Simulation summary

FrRuCl₂F₄ in P1̄ by HSE12 (remark: not the ground state; doubtful: the cell and its end members may not have kept one structure) → energy relative to the composition-weighted average of FrRuF<sub>6</sub> and FrRuCl<sub>6</sub> in their R-3 forms 10.36 meV per atom